Calculated properties

According to DFT-r2SCAN, AlZnY₂ [Imm2, #44] has a volumetric mass density of 4.849 g cm⁻³, an average nearest-neighbour interatomic distance of 2.835 Å, a cell parameter a of 3.615 Å, a unit-cell parameter b of 4.875 Å, a c of 10.50 Å and a smallest separation between any zinc atom and another atom of 2.590 Å.
At the DFT-HSE06 level, Zn₂CdBeS₄ [Amm2, #38] shows a calculated E_gap of 3.03 eV.
At the PBEsol+DMFT level, MoRh [Cmmm] shows a largest long-lived d-shell local moment in the paramagnetic state of 0.102 μB, a max. instantaneous d moment of 1.782 μB and a quasi-particle mass in units of the bare band mass of 1.147.
At the vdW-DF-C09 level, I₂Br [C2, #5] (+2% uniaxial strain along [010]) (remark: without LO-TO splitting) shows a highest optical phonon frequency at Γ of 171 cm⁻¹.
According to DFT-r2SCAN, Ti₂GeSi₃ [P4/mmm, #123] has an enthalpy of formation of -0.27 eV atom⁻¹.
According to DFT-PBEsol, SnGe₅C₂ [Cmm2, #35] (at 8 GPa) has a near-Fermi-level density of states (DOS, window half-width ≈ 0.2 eV) of 0.187 states/eV per atom.
According to DFT-HSE06, PtCo₃Mg₄Sb₄ [P4̄3m, #215] has an enthalpy of formation of -0.20 eV atom⁻¹.
According to DFT-HSE06, Ag₂Mg₂Ba [I4/mmm, #139] has a bulk modulus K of 34 GPa.
At the optB86b-vdW level, ZnSnSe₂ [Cm, #8] (remark: doubtful: it includes the strain energy of another functional's geometry) shows an enthalpy of formation of -0.44 eV atom⁻¹.
At the rMS-RPBEl level, RuY₂Ca [P4/mmm, #123] shows an enthalpy of formation of -0.18 eV atom⁻¹.
According to DFT-PBEsol, GaOsZr [P6̄2m, #189] has an enthalpy of formation of -0.55 eV atom⁻¹.
According to r²SCAN+D3(BJ), Zn₄CdS₅ [R3m, #160] has a hole conductivity effective mass (directional harmonic mean) of 0.579 m_0.
At the WC level, Si₃C [Imm2, #44] shows a near-Fermi-level density of states (DOS, window half-width ≈ 0.2 eV) of 0.128 states/eV per atom.
According to MACE-MPA-0 (machine-learned potential), Hf2ZrGa3Al6 [Fmmm] has an enthalpy of formation of -0.43 eV atom⁻¹.
According to rVV10, ZnSnMg₂O₄ [Pmm2, #25] has a frequency of the lowest Γ-point optical mode (negative values denote imaginary frequencies) of 85.84 cm⁻¹.
According to PBEsol+D3, BaLi₂Se₂ [I4/mmm, #139] has an electron effective mass of 0.41 m_0.
According to DFT-PBEsol, In₂Ag₆Ca₃Sr [R3m, #160] (remark: without LO-TO splitting) has a highest optical phonon frequency at Γ of 183 cm⁻¹.
According to rVV10, NbVMo2Se8 [Pmm2] has an enthalpy of formation of -0.64 eV atom⁻¹.
According to DFT-r2SCAN, MoTi₃ [Imma, #74] (remark: doubtful: the average over energy may be far from the value at the Fermi level itself, and can even change the other way) has a near-Fermi-level density of states (DOS, window half-width ≈ 0.4 eV) of 1.263 states/eV per atom.
According to DFT-r2SCAN, Sn₅Te [C2/m, #12] has a frequency of the lowest Γ-point optical mode (negative values denote imaginary frequencies) of -40.49 cm⁻¹.
According to r²SCAN+D3(BJ), AuAgS [P2₁/m, #11] (-1% biaxial strain in the (100) plane) has a cell parameter a of 4.102 Å, a unit-cell parameter b of 5.898 Å, a c of 5.688 Å, a volumetric mass density of 8.569 g cm⁻³, an average nearest-neighbour interatomic distance of 2.400 Å and a shortest bond length from Ag to its first coordination sphere of 2.509 Å. Experiment gives unstrained AuAgS (petrovskaite) a density of 9.44 g/cm³ (X-ray density).
According to PET-OMAD-S (machine-learned potential), CaMgAgAuZn [C2221] has a V/N of 20.6 Å³ per atom.
At the OFR2 level, Zr₂S [P6₃/mmc, #194] (+1.5% uniaxial strain along [0001]) shows a V/N of 20.2 Å³ per atom.
At the DFT (LDA) level, PtLaSb [F4̄3m, #216] (on the lattice of LaNiSb) shows a calculated minimum direct energy gap of 1.133 eV.